Simulation summary

Formula  Case  Method  Remark  Result
an O vacancy near the interface of monoclinic ZrO2(001) on amorphous SiO2  2.6 Å into the monoclinic ZrO2 from interface 2, at a site bonded to 4 Zr  HSE06  one site in one model  integrated spin density in charge state +1 1 μB; nearest Zr–Zr spacing across the vacancy for q = +1 3.47 Å; peak single-atom spin from Hirshfeld population analysis, on Zr, in the +1 charge state 0.23 μB
interstitial O near the interface of SiO₂ with the polar 4H-SiC faces, (0001) and (000-1)  interface 2 of SiO₂ on C-face 4H-SiC (0001̄), 4.9 Å into the 4H-SiC, coordinated by 1 C and 2 Si in charge state +2 and by 3 Si in charge state -2  HSE06  one site in one model  integrated spin density in charge state 0 0.00 μB; length of the shortest bond formed by the O atom, with C, charge state 0 1.398 Å; intrinsic atomic orbital (IAO) partial charge of O in charge state 0 -0.67 e
interstitial B near the interface of SiO2 on Si(001) (model 2)  0.6 Å into the Si from interface 1, bonded to 2 O + 1 Si at charge +1, bonded to 2 O + 1 Si at charge -1  HSE06  one site in one model  integrated spin density in charge state 0 1 μB; length of the shortest bond formed by the B atom, with O, charge state 0 1.346 Å; intrinsic atomic orbital (IAO) partial charge of B in charge state 0 0.37 e; peak single-atom spin from Hirshfeld population analysis, on Si, in the 0 charge state 0.52 μB
an As dangling bond (backed by two Ga and one As) with added OH near the interface of Al2O3 on As-terminated GaAs(001)  1.2 Å into the GaAs from interface 2, the lower As-terminated (001) face of GaAs against Al2O3  HSE06  one site in one model; the passivant also bonds to other atoms  integrated spin density in charge state 0 0.00 μB
Si dangling bond (backed by two N and one O) with added O near the interface of Si4O5N2 on Si(001)  4.1 Å from interface 1 on the amorphous Si₄O₅N₂ side  HSE06  one site in one model; the passivant also bonds to other atoms; its rebonding leaves an atom further out short of a bond  integrated spin density in charge state 0 1 μB; length of the shortest bond formed by the O atom, with Si, charge state 0 1.646 Å; intrinsic atomic orbital (IAO) partial charge of O in charge state 0 -0.92 e; peak single-atom spin from Hirshfeld population analysis, on Si, in the 0 charge state 0.55 μB
Zn_Al defect near the interface between amorphous Al₂O₃ and the amorphous In₃GaZn₂O₈ beneath it  4-coordinated site (all O) in amorphous Al₂O₃, 1.3 Å away from interface 1  HSE06  one site in one model  integrated spin density in charge state +1 0.00 μB; length of the shortest bond formed by the Zn atom, with O, charge state +1 1.907 Å; intrinsic atomic orbital (IAO) partial charge of Zn in charge state +1 1.55 e
gallium on the arsenic site near the interface of Al₂O₃ on cation-terminated In₀.₅Ga₀.₅As(001)  depth 2.6 Å into In₀.₅Ga₀.₅As from interface 1 (top cation-terminated In₀.₅Ga₀.₅As(001)/Al₂O₃ interface), bonded to 2 Ga and 2 In  HSE06  one site in one model  integrated spin density in charge state -1 1 μB; d_min of the Ga atom (bond to Ga, q = -1) 2.399 Å; intrinsic atomic orbital (IAO) partial charge of Ga in charge state -1 -0.37 e; peak single-atom spin from Hirshfeld population analysis, on Ga, in the -1 charge state 0.24 μB
N on O's site near the interface of amorphous HfO2 on amorphous InGaZn4O7  1.7 Å into the amorphous HfO2 from interface 2, at a site bonded to 3 Hf  HSE06  one site in one model  integrated spin density in charge state +4 1 μB; length of the shortest bond formed by the N atom, with O, charge state +4 1.323 Å; intrinsic atomic orbital (IAO) partial charge of N in charge state +4 0.03 e; peak single-atom spin from Hirshfeld population analysis, on N, in the +4 charge state 0.56 μB
an O vacancy with added 2 H near the interface of Al2O3 on 4H-SiC(0001)  0.8 Å into the amorphous Al2O3 from interface 1, the Si face, (0001), of 4H-SiC against Al2O3  HSE06  one site in one model  integrated spin density in charge state +2 0.00 μB
In dangling bond (backed by two P and one O) with Si in place of the In near the interface of Al2O3 on In-terminated InP(001)  interface 1 (cation-terminated upper (001) face of InP under Al₂O₃), 0.4 Å into InP  HSE06  one site in one model; the defect moves or rebonds away from this site  integrated spin density in charge state -2 0.00 μB; length of the shortest bond formed by the Si atom, with P, charge state -2 2.416 Å; intrinsic atomic orbital (IAO) partial charge of Si in charge state -2 0.04 e
interstitial In near the a-Al₂O₃/a-InGa₃Zn₂O₈ interface  depth 1.7 Å in amorphous InGa₃Zn₂O₈ measured from interface 1, bonds to 5 O in the +3 charge state and to 3 O and 1 Zn in the +1 state  HSE06  one site in one model  integrated spin density in charge state +3 0.00 μB; length of the shortest bond formed by the In atom, with O, charge state +3 2.039 Å; intrinsic atomic orbital (IAO) partial charge of In in charge state +3 1.21 e
an O vacancy with added 2 F near the interface of monoclinic HfO2(001) on amorphous SiO2  0.7 Å into the monoclinic HfO2 from interface 1  HSE06  one site in one model  integrated spin density in charge state +1 1 μB; peak single-atom spin from Hirshfeld population analysis, on O, in the +1 charge state 0.83 μB
interstitial O in the near-interface region of the Al₂O₃/GaN(0001) system  3.8 Å on the Al₂O₃ side of interface 1 (Ga-face GaN(0001)/a-Al₂O₃), bonded to 2 Al + 1 O at charge 0 and to 3 Al at charge -2  HSE06  one site in one model  integrated spin density in charge state -2 0.00 μB; length of the shortest bond formed by the O atom, with Al, charge state -2 1.793 Å; intrinsic atomic orbital (IAO) partial charge of O in charge state -2 -0.94 e
near-interface V_Si at SiO₂/relaxed Si₀.₅Ge₀.₅(001)  d_int = 8.9 Å in Si₀.₅Ge₀.₅ (interface #2), 1NN shell: 2 Ge, 2 Si  HSE06  one site in one model  integrated spin density in charge state +1 1 μB; nearest Ge–Ge spacing across the vacancy for q = +1 3.12 Å; peak single-atom spin from Hirshfeld population analysis, on Si, in the +1 charge state 0.46 μB
a-SiOₓ, x = 1.5, with a single Ir interstitial  q = +1, cell-to-cell mean  r2SCAN  the glass is a bond-switching model; an electronic state is unsure  M_tot (migration transition state) 0.0 μB; distance between Ir and the closest neighboring atom in the activated state of migration 2.05 Å; transition-state strain energy of the glass matrix for migration 4.01 eV
C_O with added H near the a-HfO₂/a-InGaZnO₄ interface  6.7 Å from interface 1 on the amorphous InGaZnO₄ side  HSE06  one site in one model; the passivant doesn't stay bonded at the defect  integrated spin density in charge state +1 0.00 μB
an N dangling bond (backed by two Si and one Ga) with added H near the interface of Si3N4 on the polar faces of GaN  1.3 Å into the amorphous Si3N4 from interface 1, the Ga face, (0001), of GaN against Si3N4  HSE06  one site in one model  integrated spin density in charge state 0 0.00 μB
interstitial O near the a-HfO₂/a-In₂O₃ interface  site in a-In₂O₃ at 6.9 Å from interface no. 1, bound to 2 O in the +2 state and to 4 In in the -2 state  HSE06  one site in one model; its depth differs with its charge  integrated spin density in charge state -2 0.00 μB; length of the shortest bond formed by the O atom, with In, charge state -2 2.121 Å; intrinsic atomic orbital (IAO) partial charge of O in charge state -2 -0.85 e
arsenic vacancy near the HfO₂/GaAs(110) interface  GaAs side of interface 1 (upper (110) face, against HfO₂), 5.0 Å deep, coordinated by 4 Ga  HSE06  one site in one model  integrated spin density in charge state -1 0.00 μB; nearest Ga–Ga spacing across the vacancy for q = -1 2.75 Å
C on Si's site with added H near the interface of pseudomorphic Si0.75Ge0.25 on Si(001)  distance from interface 1 into the Si: 3.4 Å  HSE06  one site in one model  integrated spin density in charge state +1 0.00 μB
V_O near the interface of amorphous SiO₂ deposited on monolayer MoS₂  2-coordinated site (all Si) in amorphous SiO₂, 7.5 Å away from interface 1  HSE06+D3(BJ)  one site in one model  integrated spin density in charge state 0 0.00 μB; nearest Si–Si spacing across the vacancy for q = 0 2.43 Å
near-interface H interstitial at coherently strained Al₀.₅Ga₀.₅N on GaN(0001)  6.3 Å into Al₀.₅Ga₀.₅N from interface 1, Ga-face (0001) GaN against Al₀.₅Ga₀.₅N, bonded to 1 Ga + 1 N at charge +1 and to 1 Al + 2 Ga at charge -1  HSE06  one site in one model; the H stays a proton, with its electrons on the stack's own atoms  integrated spin density in charge state 0 1 μB; length of the shortest bond formed by the H atom, with N, charge state 0 1.063 Å; intrinsic atomic orbital (IAO) partial charge of H in charge state 0 0.19 e; peak single-atom spin from Hirshfeld population analysis, on Ga, in the 0 charge state 0.32 μB
interstitial O near the a-HfO₂/a-InGa₃Zn₂O₈ interface  a-InGa₃Zn₂O₈, 1.1 Å from interface 1, bonding 1 Hf + 1 O (charge +2) / 1 Ga + 1 Hf + 1 In (charge -2)  HSE06  one site in one model  integrated spin density in charge state -2 0.00 μB; length of the shortest bond formed by the O atom, with Ga, charge state -2 1.889 Å; intrinsic atomic orbital (IAO) partial charge of O in charge state -2 -0.78 e
interstitial O near the Si(001)/HfO₂ interface  0.7 Å into the Si from interface 1, the upper (001) face of Si against HfO2, bonded to 2 Hf + 1 Si at charge 0, bonded to 3 Hf at charge -2  HSE06  one site in one model; its depth differs with its charge  integrated spin density in charge state -2 0.00 μB; length of the shortest bond formed by the O atom, with Hf, charge state -2 2.096 Å; intrinsic atomic orbital (IAO) partial charge of O in charge state -2 -0.81 e
P on Si's site with added H near the interface of Al2O3 on Si(001)  3.2 Å into the Si from interface 1, the upper (001) face of Si against Al2O3  HSE06  one site in one model  integrated spin density in charge state +1 1 μB; peak single-atom spin from Hirshfeld population analysis, on P, in the +1 charge state 0.30 μB
single Cl atom interacting with a perfect free-standing monolayer of 1H-MoS₂  at the top of the permeation barrier  rev-vdW-DF2 on r²SCAN+rVV10 geometries  bonds of the sheet break open; new bonds form within the sheet  M_tot (spin) 1 μB
In adatom defect in free-standing monolayer GaSe  -  HSE06  such sites, shapes and spins missed their lab check  M_tot (spin only, q = +1) 0.0 μB; distance from In to the nearest Se atom, charge state q = +1 3.18 Å; vertical height of In above the outermost atomic layer of the monolayer, charge state +1 2.31 Å; atomic charge of In by Bader partitioning, total charge +1 0.73 e; M_tot (spin only, q = 0) 1 μB; distance from In to the nearest Se atom, charge state q = 0 3.14 Å
oxygen vacancy (V_O) close to the interface of ZnO(112̄0) with amorphous Al₂O₃  layer: amorphous Al₂O₃, distance from interface 1: 0.5 Å, bonded atoms: 2 Al + 1 Zn  HSE06  one site in one model  integrated spin density in charge state +2 0.00 μB; shortest distance between neighboring atoms across the vacancy, Al-Zn, charge state +2 3.23 Å
a W vacancy near the interface of h-BN on monolayer WSe2  3.2 Å into the monolayer WSe2 from interface 2, at a site bonded to 6 Se  HSE06+D3(BJ)  one site in one model; the carrier is trapped on other atoms nearby  integrated spin density in charge state -3 1 μB; nearest Se–Se spacing across the vacancy for q = -3 3.22 Å; peak single-atom spin from Hirshfeld population analysis, on W, in the -3 charge state 0.41 μB
1H-WSe₂ monolayer (free-standing) with two nearest-possible Se vacancies on opposite faces, plus one Cl atom  at the top of the permeation barrier  RPBE-D3(0) on r²SCAN+rVV10 geometries  bonds of the sheet break open  M_tot (spin) 1 μB
Ga-vacancy defect near the interface of a pseudomorphically strained Al₀.₂₅Ga₀.₇₅N epilayer on GaN(0001)  depth 3.6 Å in GaN, interface 1 = Ga-polar (0001) GaN meeting Al₀.₂₅Ga₀.₇₅N, 4 N nearest neighbours  HSE06  one site in one model; the defect moves or rebonds away from this site  integrated spin density in charge state +2 1 μB; nearest N–N spacing across the vacancy for q = +2 1.42 Å; peak single-atom spin from Hirshfeld population analysis, on N, in the +2 charge state 0.42 μB
O dangling bond (backed by one Si) with added F near the interface of SiO2 on Si0.75Ge0.25(001) strained to Si  5.4 Å from interface 1 on the amorphous SiO₂ side  HSE06  one site in one model; the passivant doesn't stay bonded at the defect; the defect moves or rebonds away from this site  integrated spin density in charge state -1 1 μB; length of the shortest bond formed by the F atom, with Si, charge state -1 1.671 Å; intrinsic atomic orbital (IAO) partial charge of F in charge state -1 -0.60 e; peak single-atom spin from Hirshfeld population analysis, on O, in the -1 charge state 0.82 μB